Calculated properties

- pristine W(110), tetrakis(dimethylamido)hafnium adsorbed on a full inhibitor layer of butyl(dimethylamino)dimethylsilane (bound by SiMe2(nBu)(NMe2) → SiC8H20N* + ½ H2; 2.0 per nm²), less one molecule per cell,, supercell area of 1.48 nm²: optB88-vdW//r2SCAN+rVV10 (remark: not checked against measurements) adsorption energy of the intact molecule, negative when bound -1.04 eV
- a-SiO2 with an OH site density of 4.1 sites/nm², MoO2Cl2 adsorbed on a full inhibitor layer of pyridine (bound by pyridine → pyridine*; 2.1 per nm²), supercell area of 1.45 nm²: rev-vdW-DF2//r2SCAN+rVV10 (remark: not checked against measurements; one patch of a glass that a learned potential made; the slab has a lower form) adsorption energy of the intact molecule, negative when bound -0.97 eV
- pristine Cu(111), dichlorobis(cyclopentadienyl)hafnium adsorbed, supercell area of 0.88 nm²: optB88-vdW//r2SCAN+rVV10 (remark: not checked against measurements) adsorption energy of the intact molecule, negative when bound -0.94 eV
- amorphous HfO2 surface with 6.7 OH groups per nm² following the reaction MoCl5 → MoCl4* + Cl*, H2 adsorbed, supercell area of 1.19 nm²: optB88-vdW//r2SCAN+rVV10 (remark: not checked against measurements; one patch of a glass that a learned potential made) adsorption energy of the intact molecule, negative when bound -0.04 eV
- a-TiO2 with an OH site density of 4.1 sites/nm², MoCl5 adsorbed on a full inhibitor layer of 3-hexyne (bound by hexyne + H* → C6H11*; 2.7 per nm²), less one molecule per cell,, supercell area of 1.46 nm²: HSE06-D3(BJ)//r2SCAN+rVV10 (remark: not checked against measurements; one patch of a glass that a learned potential made) adsorption energy of the intact molecule, negative when bound -1.44 eV
- a-Al2O3 with an OH site density of 7.2 sites/nm², MoCl5 adsorbed on a full inhibitor layer of 1,3-diisopropylimidazol-2-ylidene (bound by IiPr → IiPr*; 0.9 per nm²), supercell area of 1.11 nm²: HSE06-D3(BJ)//r2SCAN+rVV10 (remark: not checked against measurements; one patch of a glass that a learned potential made; the slab has a lower form) adsorption energy of the intact molecule, negative when bound -2.18 eV
- bare Si0.5Ge0.5(100), with buckled dimers (p(2×2)), SiH4 adsorbed, 1.22 nm² cell: rev-vdW-DF2//r2SCAN+rVV10 (remark: not checked against measurements; one random arrangement of the alloy) adsorption energy of the intact molecule, negative when bound -0.34 eV
- pristine Mo(110), bis(acetylacetonato)dioxomolybdenum adsorbed on a full inhibitor layer of acetic acid (bound by AcOH → C2H3O* + O* + ½ H2; 3.9 per nm²), supercell area of 1.54 nm²: r2SCAN+rVV10 (remark: not checked against measurements) adsorption energy of the intact molecule, negative when bound -3.22 eV